At the mTASK level, a neutral Te-on-Hg antisite (site 2 of 2) in MgHg3Te4 (space group Pmn21) (32-atom cell) shows a theoretical widest band gap in the vicinity of the Fermi level of 0.886 eV and a theoretical HOMO-LUMO gap of 0.886 eV.